{"formula": "BaLiSF", "sg": "P4/nmm", "xc": "DFT-r2SCAN", "mean atomic volume [Å³/atom]": 19.9}
{"formula": "Mn₂BaSbP", "sg": "I4mm", "xc": "DFT-r2SCAN", "calculated density [g/cm³]": 5.41, "E_hull (compound itself excluded from the hull) [meV per atom]": 29, "E_coh [eV per atom]": 3.76}
{"formula": "IrSc₂Li", "sg": "Fm-3m", "xc": "DFT-r2SCAN", "calculated density [g/cm³]": 6.93, "E_coh [eV per atom]": 4.88, "total DOS at the Fermi energy [per eV per atom]": 0.59}
{"formula": "Pt₂RhCr", "sg": "P4/mmm", "xc": "DFT-r2SCAN", "mean atomic volume [Å³/atom]": 14.3}
{"formula": "Rb2PtBrCl3", "sg": "Amm2", "xc": "HSEsol", "mean atomic volume [Å³/atom]": 32.8}
{"formula": "KInTe2", "sg": "I4/mcm", "xc": "an optimally tuned hybrid (PBE-based, with a spin-orbit correction)", "min. direct gap minus E_g (optimally tuned hybrid DFT) [eV]": 0.41}
{"formula": "PtCaSi₃", "sg": "I4mm", "xc": "the RPA on formation and cohesion (on PBEsol's orbitals)", "RPA formation energy [eV per atom]": -0.60}
{"formula": "BaHAt", "sg": "Pnma", "xc": "G0W0 with spin-orbit coupling", "calculated E_g [eV]": 4.37}
{"formula": "Zr₂ScLiSe₆", "sg": "P-31m", "xc": "r²SCAN+rVV10", "magnetization M [μB per atom]": 0.00}
{"formula": "B20 CrGe", "sg": "P213", "case": "no spin", "xc": "DFT-r2SCAN", "E_f [eV per atom]": 0.22}
{"formula": "LiPF₆", "sg": "P4₂nm", "xc": "DFT-HSE06", "calculated minimum vertical gap between the valence and conduction bands [eV]": 10.56}
{"formula": "Mn3Rh3GaSi2", "sg": "P-62m", "xc": "DFT-PBE", "calculated density [g/cm³]": 7.75, "E_hull (compound itself excluded from the hull) [meV per atom]": 112, "E_coh [eV per atom]": 4.95, "total DOS at the Fermi energy [per eV per atom]": 0.47}